Calculated properties

Ga5InSr5 (P-6m2, no. 187) / r2SCAN meta-GGA / Im ε_inter at ħω = 0.5 eV 50 / Im ε_inter at ħω = 0.75 eV 31 / Im ε_inter at ħω = 1 eV 30 / Im ε_inter at ħω = 1.25 eV 26 / Im ε_inter at ħω = 1.5 eV 22 / Im ε_inter at ħω = 2 eV 17
Ga9Au2Y3 (Immm, no. 71) / r2SCAN meta-GGA / Im ε_inter at ħω = 0.5 eV 64 / Im ε_inter at ħω = 0.75 eV 45 / Im ε_inter at ħω = 1 eV 34 / Im ε_inter at ħω = 1.25 eV 33 / Im ε_inter at ħω = 1.5 eV 29 / Im ε_inter at ħω = 2 eV 31
SnZn2Pd4Ti (P4/mmm, no. 123) / r2SCAN meta-GGA / Im ε_inter at ħω = 0.5 eV 38 / Im ε_inter at ħω = 0.75 eV 28 / Im ε_inter at ħω = 1 eV 23 / Im ε_inter at ħω = 1.25 eV 20 / Im ε_inter at ħω = 1.5 eV 23 / Im ε_inter at ħω = 2 eV 23
Al3Cu2 (R-3m, no. 166) / r2SCAN meta-GGA / Im ε_inter at ħω = 0.5 eV 128 / Im ε_inter at ħω = 0.75 eV 85 / Im ε_inter at ħω = 1 eV 77 / Im ε_inter at ħω = 1.25 eV 45 / Im ε_inter at ħω = 1.5 eV 33 / Im ε_inter at ħω = 2 eV 26